First-principles data

Task: estimate the HSE06 hybrid DFT result for substitutional Be on the Al site (Be_Al) (next to 2 As and 2 Sb) in monoclinic ordered In0.2Al0.8As0.6Sb0.4 (No. 5) (1/12 substitution).
Answer: computed largest Eg near the Fermi energy 1.687 eV and computed electronic gap between occupied and empty levels 0.000 eV

Task: estimate the HSE06 hybrid DFT result for cubic HfFe4Pt (No. 216).
Answer: density of electronic states g(E) within roughly 0.4 eV on either side of the Fermi level 0.546 states/eV per atom, spin polarization near EF -29.40 % and largest local magnetic moment (spin contribution) 3.021 μ_B

Task: estimate the MACE-MPA-0 (machine-learned potential) result for Hf3Ta4TiSi4 (Amm2).
Answer: E_form -0.63 eV/atom

Task: estimate the DFT (PBEsol) result for trigonal UV2O6(11-20) (No. 162) (slab thickness = 7.4 Å) (remark: doubtful).
Answer: WF 4.43 eV

Q: What does HSE06 hybrid DFT give for hexagonal TaNiCu(11-20) (No. 187) (slab thickness = 6.2 Å)?
A: The WF is 4.81 eV.

Task: estimate the MS-PBEl result for tetragonal ordered CaZn2Ge0.5Si1.5 (No. 115).
Answer: density of electronic states g(E) within roughly 0.4 eV on either side of the Fermi level 0.187 states/eV per atom

Q: What does r2SCAN+D3(BJ) give for substitutional Bi on the Te site (Bi_Te) (site 1 of 5) in trigonal ordered Hf0.75Zr0.25Se0.75Te1.25 (No. 156) (1/20 substitution)?
A: The substitution energy E_sub is 1.73 eV.

Task: estimate the r2SCAN meta-GGA result for Pb4SnS2Se3 (Cm).
Answer: atomic volume 27.9 Å³/atom

Task: estimate the PET-OMat-S (machine-learned potential) result for RuCo5Cu2 (P-6m2).
Answer: incompressibility 187 GPa

Q: What does DFT (PBEsol) give for cubic RhPt3(111) (No. 221) (slab thickness = 9.0 Å)?
A: The surface energy is 1.98 J/m2.

Task: estimate the DFT (PBEsol) result for rhombohedral AgCu6(11-20) (No. 148) (slab thickness = 10.2 Å).
Answer: WF 4.57 eV

Task: estimate the mBEEF result for orthorhombic Hf2Au8Zn (No. 71).
Answer: density of electronic states g(E) within roughly 0.4 eV on either side of the Fermi level 0.303 states/eV per atom